## NiCl2(s) [R-3m], etch reaction NiCl2(s) + Hacac(g) → NiCl(acac)(g) + HCl(g)
RPBE//r2SCAN+rVV10 results
remark: only r2SCAN+rVV10 has a lab check's verdict
energy of the overall reaction per atom removed: 0.88 eV